Computed values

Q: What does HSE06+BSE give for AlAsSiS [P3m1] ((0001) biaxial strain, ε = +0.5%)?
A: The median energy of the optical transitions is 4.753 eV.

Task: estimate the PBEsol result for PtAu4In [P-6m2].
Answer: density 17.43 g/cm³, mean distance to the nearest neighbour 2.707 Å, lattice constant a 4.649 Å, lattice constant c 5.587 Å and mean distance from the Au site to its first shell of neighbours 2.948 Å

Q: What does PET-OMat-S (machine-learned potential) give for Cr8Al [I4/mmm]?
A: The elastic constant C44 is 92.70 GPa, the Poisson's ratio (Hill average) is 0.257, the longitudinal speed of sound in a polycrystal is 6.744 km/s, the transverse speed of sound in a polycrystal is 3.857 km/s and the elastic Debye temperature is 559.9 K.

Q: What does r2SCAN give for Be2ZnSe3 [Cc]?
A: The theoretical smallest direct gap is 3.397 eV.

Q: What does r2SCAN give for Cs2PdSe2 [Immm]?
A: The volume is 32.8 Å³/atom.

Task: estimate the rev-vdW-DF2 result for HfZrTaS6 [P3m1].
Answer: theoretical band gap 0.00 eV

Q: What does PBEsol give for InTaP2O8 [C2/m]?
A: The volume is 15.7 Å³/atom.

Task: estimate the r²SCAN+rVV10 result for body-centered tetragonal In.
Answer: density of states within about 0.2 eV of the Fermi level 0.424 states/eV per atom and mean Fermi velocity 15.93 10⁵ m/s

Task: estimate the PBEsol+U result for delafossite ScCuO2 [R-3m].
Answer: mean electron effective mass 0.76 m_e

Q: What does HSE06 give for Ca2CdZnSe4 [Pmm2]?
A: The median energy of the optical transitions is 6.198 eV.

Task: estimate the HSE06 result for YSi3 [I4/mmm].
Answer: bulk modulus 95 GPa

Task: estimate the PBEsol result for MnRhSi2 [P2_1] (lattice fixed to that of MnCoSi2).
Answer: density of states within about 0.2 eV of the Fermi level 0.620 states/eV per atom

Q: What does PET-OMat-S (machine-learned potential) give for Co4Hf2Si3Ge [Amm2] (remark: without LO-TO splitting)?
A: The highest zone-center phonon frequency is 493 cm-1.

Q: What does MACE-MPA-0 (machine-learned potential) give for Ba8LaYSe10 [P4]?
A: The lowest optical phonon at the zone centre (negative if imaginary) is 47.39 cm⁻¹.

Q: What does HSE06+BSE give for BaPbCu2Se2F2 [P4mm]?
A: The median energy of the optical transitions is 5.057 eV.

Q: What does r2SCAN give for TiHf2VO8 [C222]?
A: The theoretical band gap is 0.00 eV.

Task: estimate the PET-OMat-S (machine-learned potential) result for CaRuPb2O6 [R-3] (+4.5% uniaxial deformation along [1-100]).
Answer: volume 14.5 Å³/atom

Task: estimate the HSE06 result for Mg2TiO4 [Imma] (under an applied pressure of 4 GPa).
Answer: theoretical smallest direct gap 5.212 eV

Q: What does rVV10 give for C5H3At2N [Fmm2]?
A: The bulk modulus is 15 GPa.

Task: estimate the optB88-vdW result for Ag2Cd2InGa [Pm] (+3.6% equibiaxial strain in (001), other strain components zero).
Answer: density of states within about 0.2 eV of the Fermi level 0.326 states/eV per atom

Task: estimate the HSE06 result for Pt2GeSn [Fdd2].
Answer: theoretical band gap 0.00 eV

Q: What does rMS-RPBEl give for HfTiGe [P4/nmm] (+1% biaxial strain in the (110) plane)?
A: The theoretical band gap is 0.00 eV.

Q: What does HSE06+D3 give for CSe2 [P4_2/mnm] (under an applied pressure of 2 GPa) (remark: doubtful)?
A: The mean electron effective mass is 0.70 m_e.

Q: What does r2SCAN give for CaAg6Si2 [P4/mmm]?
A: The volume is 18.3 Å³/atom.